Calculated properties

the gas-phase reaction Hf(NMe2)3(OEt) → Hf(NMe2)3(OH) + C2H4 was studied in transition-state theory on CCSD(T)//PBE0-D3(BJ) (remark: not checked against measurements), where its log10 k_uni (s⁻¹) in the high-pressure limit at 200 °C equals -18.3, its log10 k_uni (s⁻¹) in the high-pressure limit at 300 °C equals -12.7 and its log10 k_uni (s⁻¹) in the high-pressure limit at 400 °C equals -8.8. the gas-phase reaction ZnCl(OEt) → ZnHCl + MeCHO was studied in transition-state theory on ωB97M-V//PBE0-D3(BJ) (remark: not checked against measurements), where its log10 k_uni (s⁻¹) in the high-pressure limit at 200 °C equals -2.9, its log10 k_uni (s⁻¹) in the high-pressure limit at 300 °C equals -0.1 and its log10 k_uni (s⁻¹) in the high-pressure limit at 400 °C equals 1.9. Within transition-state theory on ωB97M-V//PBE0-D3(BJ), the gas-phase reaction GeMe3(OEt) → GeMe3(OH) + C2H4 (remark: not checked against measurements) is found to have a log10 k_uni (s⁻¹) in the high-pressure limit at 200 °C of -15.7, a log10 k_uni (s⁻¹) in the high-pressure limit at 300 °C of -10.5 and a log10 k_uni (s⁻¹) in the high-pressure limit at 400 °C of -6.9. Within transition-state theory on CCSD(T)//PBE0-D3(BJ), the gas-phase reaction Hf(OMe)3(OiPr) → HfH(OMe)3 + Me2CO (remark: not checked against measurements; the saddle lies below the separated products) is found to have a log10 k_uni (s⁻¹) in the high-pressure limit at 200 °C of -8.8, a log10 k_uni (s⁻¹) in the high-pressure limit at 300 °C of -4.9 and a log10 k_uni (s⁻¹) in the high-pressure limit at 400 °C of -2.2. the gas-phase reaction WO2(OiPr)2 → WO2(OH)(OiPr) + propene was studied in transition-state theory on ωB97M-V//PBE0-D3(BJ) (remark: not checked against measurements), where its log10 k_uni (s⁻¹) in the high-pressure limit at 200 °C equals -9.4, its log10 k_uni (s⁻¹) in the high-pressure limit at 300 °C equals -5.3 and its log10 k_uni (s⁻¹) in the high-pressure limit at 400 °C equals -2.4. the gas-phase reaction Mo(OMe)6 → MoH(OMe)5 + HCHO was studied in transition-state theory on PBE0-D3(BJ) (remark: not checked against measurements), where its log10 k_uni (s⁻¹) in the high-pressure limit at 200 °C equals -10.1, its log10 k_uni (s⁻¹) in the high-pressure limit at 300 °C equals -6.0 and its log10 k_uni (s⁻¹) in the high-pressure limit at 400 °C equals -3.1. the gas-phase reaction Ti(vinyl)Cl3 → TiHCl3 + C2H2 was studied in transition-state theory on PBE0-D3(BJ)//ωB97M-V (remark: not checked against measurements; the saddle lies below the separated products), where its log10 k_uni (s⁻¹) in the high-pressure limit at 200 °C equals -8.4, its log10 k_uni (s⁻¹) in the high-pressure limit at 300 °C equals -4.6 and its log10 k_uni (s⁻¹) in the high-pressure limit at 400 °C equals -1.9. the gas-phase reaction SnH3I → SnH2 + HI was studied in transition-state theory on ωB97M-V//PBE0-D3(BJ) (remark: not checked against measurements), where its log10 k_uni (s⁻¹) in the high-pressure limit at 200 °C equals -7.0, its log10 k_uni (s⁻¹) in the high-pressure limit at 300 °C equals -3.3 and its log10 k_uni (s⁻¹) in the high-pressure limit at 400 °C equals -0.7. Within transition-state theory on CCSD(T)//PBE0-D3(BJ), the gas-phase reaction Hf(NiPr2)(OMe)3 → Hf(NHiPr)(OMe)3 + propene (remark: not checked against measurements) is found to have a log10 k_uni (s⁻¹) in the high-pressure limit at 200 °C of -18.1, a log10 k_uni (s⁻¹) in the high-pressure limit at 300 °C of -12.6 and a log10 k_uni (s⁻¹) in the high-pressure limit at 400 °C of -8.8. the gas-phase reaction Ti(NHEt)(NMe2)3 → TiH(NMe2)3 + HN=CHMe was studied in transition-state theory on ωB97M-V//PBE0-D3(BJ) (remark: not checked against measurements; the saddle lies below the separated products), where its log10 k_uni (s⁻¹) in the high-pressure limit at 200 °C equals -7.0, its log10 k_uni (s⁻¹) in the high-pressure limit at 300 °C equals -3.5 and its log10 k_uni (s⁻¹) in the high-pressure limit at 400 °C equals -1.1. the gas-phase reaction SiH3(nPr) → SiH2 + C3H8 was studied in transition-state theory on ωB97M(2)//PBE0-D3(BJ) (remark: not checked against measurements), where its log10 k_uni (s⁻¹) in the high-pressure limit at 200 °C equals -19.3, its log10 k_uni (s⁻¹) in the high-pressure limit at 300 °C equals -13.6 and its log10 k_uni (s⁻¹) in the high-pressure limit at 400 °C equals -9.5. Within transition-state theory on CCSD(T)//PBE0-D3(BJ), the gas-phase reaction Hf(NHiPr)(NMe2)3 → HfH(NMe2)3 + HN=CMe2 (remark: not checked against measurements; the saddle lies below the separated products) is found to have a log10 k_uni (s⁻¹) in the high-pressure limit at 200 °C of -4.3, a log10 k_uni (s⁻¹) in the high-pressure limit at 300 °C of -1.3 and a log10 k_uni (s⁻¹) in the high-pressure limit at 400 °C of 0.8. Within transition-state theory on ωB97M-V//PBE0-D3(BJ), the gas-phase reaction Si(tBu)4 → SiH(tBu)3 + Me2C=CH2 (remark: not checked against measurements) is found to have a log10 k_uni (s⁻¹) in the high-pressure limit at 200 °C of -27.7, a log10 k_uni (s⁻¹) in the high-pressure limit at 300 °C of -20.3 and a log10 k_uni (s⁻¹) in the high-pressure limit at 400 °C of -15.1. the gas-phase reaction TeH(NEtMe) → Te + HNEtMe was studied in transition-state theory on CCSD(T)//PBE0-D3(BJ) (remark: not checked against measurements; the products need a change of spin), where its log10 k_uni (s⁻¹) in the high-pressure limit at 200 °C equals -1.6, its log10 k_uni (s⁻¹) in the high-pressure limit at 300 °C equals 0.9 and its log10 k_uni (s⁻¹) in the high-pressure limit at 400 °C equals 2.7. Within transition-state theory on CCSD(T)//PBE0-D3(BJ), the gas-phase reaction Si(NHMe)(OMe)3 → SiH(OMe)3 + HN=CH2 (remark: not checked against measurements) is found to have a log10 k_uni (s⁻¹) in the high-pressure limit at 200 °C of -25.2, a log10 k_uni (s⁻¹) in the high-pressure limit at 300 °C of -18.6 and a log10 k_uni (s⁻¹) in the high-pressure limit at 400 °C of -14.0. the gas-phase reaction V(tBu)4 → VH(tBu)3 + Me2C=CH2 was studied in transition-state theory on ωB97M-V//PBE0-D3(BJ) (remark: not checked against measurements), where its log10 k_uni (s⁻¹) in the high-pressure limit at 200 °C equals -2.5, its log10 k_uni (s⁻¹) in the high-pressure limit at 300 °C equals 0.1 and its log10 k_uni (s⁻¹) in the high-pressure limit at 400 °C equals 1.9. the gas-phase reaction Mg(tBu)2 → MgH(tBu) + Me2C=CH2 was studied in transition-state theory on PBE0-D3(BJ) (remark: not checked against measurements), where its log10 k_uni (s⁻¹) in the high-pressure limit at 200 °C equals -0.2, its log10 k_uni (s⁻¹) in the high-pressure limit at 300 °C equals 2.3 and its log10 k_uni (s⁻¹) in the high-pressure limit at 400 °C equals 4.1. Within transition-state theory on ωB97M(2)//PBE0-D3(BJ), the gas-phase reaction SiCl3(NEt2) → SiCl3(NHEt) + C2H4 (remark: not checked against measurements) is found to have a log10 k_uni (s⁻¹) in the high-pressure limit at 200 °C of -20.9, a log10 k_uni (s⁻¹) in the high-pressure limit at 300 °C of -14.8 and a log10 k_uni (s⁻¹) in the high-pressure limit at 400 °C of -10.5. Within transition-state theory on ωB97M-V//PBE0-D3(BJ), the gas-phase reaction Hf(NMe2)(OMe)3 → HfH(OMe)3 + MeN=CH2 (remark: not checked against measurements; the saddle lies below the separated products) is found to have a log10 k_uni (s⁻¹) in the high-pressure limit at 200 °C of -7.3, a log10 k_uni (s⁻¹) in the high-pressure limit at 300 °C of -3.9 and a log10 k_uni (s⁻¹) in the high-pressure limit at 400 °C of -1.4. Within transition-state theory on ωB97M-V//PBE0-D3(BJ), the gas-phase reaction SnMe3Et → SnHMe3 + C2H4 (remark: not checked against measurements) is found to have a log10 k_uni (s⁻¹) in the high-pressure limit at 200 °C of -23.9, a log10 k_uni (s⁻¹) in the high-pressure limit at 300 °C of -17.4 and a log10 k_uni (s⁻¹) in the high-pressure limit at 400 °C of -12.8. Within transition-state theory on ωB97M-V//PBE0-D3(BJ), the gas-phase reaction GaMe2(OtBu) → GaMe2(OH) + Me2C=CH2 (remark: not checked against measurements) is found to have a log10 k_uni (s⁻¹) in the high-pressure limit at 200 °C of -14.2, a log10 k_uni (s⁻¹) in the high-pressure limit at 300 °C of -9.3 and a log10 k_uni (s⁻¹) in the high-pressure limit at 400 °C of -5.8. the gas-phase reaction Zn(NEtMe)2 → ZnH(NEtMe) + MeN=CHMe was studied in transition-state theory on CCSD(T)//PBE0-D3(BJ) (remark: not checked against measurements), where its log10 k_uni (s⁻¹) in the high-pressure limit at 200 °C equals -5.6, its log10 k_uni (s⁻¹) in the high-pressure limit at 300 °C equals -2.3 and its log10 k_uni (s⁻¹) in the high-pressure limit at 400 °C equals 0.1. Within transition-state theory on PBE0-D3(BJ), the gas-phase reaction PH2(vinyl) → PH + C2H4 (remark: not checked against measurements; the saddle lies below the separated products; the products need a change of spin) is found to have a log10 k_uni (s⁻¹) in the high-pressure limit at 200 °C of -8.4, a log10 k_uni (s⁻¹) in the high-pressure limit at 300 °C of -4.6 and a log10 k_uni (s⁻¹) in the high-pressure limit at 400 °C of -1.9. the gas-phase reaction GaH2(iPr) → GaH + C3H8 was studied in transition-state theory on CCSD(T)//PBE0-D3(BJ) (remark: not checked against measurements), where its log10 k_uni (s⁻¹) in the high-pressure limit at 200 °C equals -10.9, its log10 k_uni (s⁻¹) in the high-pressure limit at 300 °C equals -6.7 and its log10 k_uni (s⁻¹) in the high-pressure limit at 400 °C equals -3.7.